Calculated properties

According to MACE-MPA-0+D3(BJ) (machine-learned potential), SrCuBiS3 (P21/m, no. 11) has a mean atomic volume of 23.2 Å^3/atom.

According to BEEF-vdW, Lu3ScH4O4Se4 (Cm, no. 8) has an electron band mass of 1.45 m0.

At the DFT-HSE06 level, the S_Sb defect (6-fold site) in InSb-IV (Cmcm, no. 63) (substitution level 1/12) shows a near-Fermi-level density of states (DOS, window half-width ≈ 0.4 eV) of 0.301 states/eV per atom.

According to MACE-MPA-0 (machine-learned potential), a (100)-oriented surface of Ti2Mo3Si3 (Ibam, no. 72) (9.6 Å slab) has a surface formation energy of 2.52 J m⁻².

According to DFT-HSE06, the Mg_Sn^0 defect in MgSnSi2O6 (C2/c, no. 15) (pure-element reservoirs, 60-atom supercell) has a ΔEf of -3.06 eV.

At the MS-B86bl level, a slab cut parallel to the (001) plane of HfNb6Mo2 (film thickness ~9 Å, plane indexed on the ordered lattice, Ti replacing the outermost Nb atoms) shows a near-Fermi-level density of states (DOS, window half-width ≈ 0.2 eV) of 0.972 states/eV per atom.

At the r²SCAN+D3(BJ)-ATM level, N substituting for O (site 1 of 3) in WPO5 (C2/c) (1 in 20) shows a ΔE_sub of 2.39 eV.

At the DFT-r2SCAN level, the Eu_Ba defect (site 2 of 2) in Ba3Hf2BiO9 (P-3, no. 147) (substitution level 1/9) shows a spin polarization around the Fermi energy of 54.71 %, a total spin moment per cell of 4.002 Bohr magnetons and a largest local magnetic moment (spin contribution) of 6.500 Bohr magnetons.

According to HSE12s, L12 PdCu3 has a near-Fermi-level density of states (DOS, window half-width ≈ 0.4 eV) of 0.221 states/eV per atom.

At the DFT-PBEsol level, a (100)-oriented surface of PuOBr (P4/nmm, no. 129) (6.1 Å slab) (remark: doubtful) shows a near-Fermi-level density of states (DOS, window half-width ≈ 0.2 eV) of 1.765 states/eV per atom and a spin polarization around the Fermi energy of 100 %.

At the DFT-r2SCAN level, a (001)-oriented surface of anti-B-sesquioxide-type Mg3N2 (10.6 Å slab) shows a mean nearest-neighbor separation of 2.031 Å, a geometric slab thickness excluding atomic radii of 9.793 Å and a shortest interatomic distance of 1.942 Å.

At the optPBE-vdW level, the Hf_Y defect in YScAg4 (P4/mmm, no. 123) (substitution level 1/4) shows a near-Fermi-level density of states (DOS, window half-width ≈ 0.4 eV) of 0.444 states/eV per atom.

According to DFT-HSE06, the Hf_V defect in NaAgV2O4F4 (P2/c, no. 13) (substitution level 1/8) has a theoretical max. energy gap near EF of 1.533 eV, a theoretical energy gap between occupied and unoccupied states of 1.361 eV, a total spin moment per cell of 1 Bohr magnetons and a largest local magnetic moment (spin contribution) of 0.375 Bohr magnetons.

At the N12-SX level, a slab cut parallel to the (110) plane of RhPdZnGa (about 8 Å thick, with tin in place of the outermost gallium) shows a near-Fermi-level density of states (DOS, window half-width ≈ 0.2 eV) of 0.177 states/eV per atom.

According to DFT-HSE06, IrRh5Co8 (C2, no. 5) (remark: doubtful: it includes the strain energy of another functional's geometry) has an E_form of -0.11 eV/atom.

At the r²SCAN+D3(BJ) level, TeP2O6F2 (P-3, no. 147) shows an electron band mass of 1.18 m0.